Y3O4Br [P4/mmm]; hybrid DFT (HSE06); calculated band gap Eg: 3.04 eV
CoPd2Ni2 [I4mm]; PET-OMat-S (machine-learned potential); bulk modulus B: 176 GPa
Ba4Pd4Li3AuZn4 [R3m]; DFT (r2SCAN); formation enthalpy: -0.47 eV atom⁻¹
NbW3S3Se5 [P3m1], -2% (0001) biaxial strain; PBEsol+DMFT; largest persistent d-electron local moment in the paramagnet: 0.197 μ_B; largest equal-time local magnetic moment of any d shell: 1.689 μ_B; quasiparticle mass enhancement: 1.096
PdSnF6 [R-3m], in the PdPbF6 lattice; hybrid DFT (HSE06); calculated Eg^dir: 3.075 eV
FeCo3Al2 [P4/mmm]; MGGAC; net magnetization: 0.88 μ_B/atom
Au8In2Sb [C2/m]; MS1; calculated band gap Eg: 0.00 eV
Ba2AlSiP [P21/m]; DFT-PBEsol; Hill-averaged shear modulus GH: 10.14 GPa; aggregate Young's modulus Y (VRH): 26.61 GPa; ν (Hill average): 0.313; polycrystalline P-wave velocity: 3.117 km/s; polycrystalline shear wave velocity: 1.628 km/s; Debye temperature ΘD from the average sound velocity: 172.0 K